First-principles data

- Zn4Te3Se (space group R3m): a calculation of effective masses (r2SCAN on HSE06's structure, without spin-orbit coupling) distance from the electrons' edge to the other spin's 0.00 eV, electrons' distance to the next band at their edge 1.22 eV, holes' least distance to the next band, among the states near their edge 0.00 eV, hole mass in the lightest direction 0.42 mₑ, hole mass in the heaviest direction 2.83 mₑ, distance from the holes' edge to the other spin's 0.00 eV
- In3AsS6 (space group P-1), (02-1) surface: r2SCAN+rVV10 surface energy 0.44 J/m2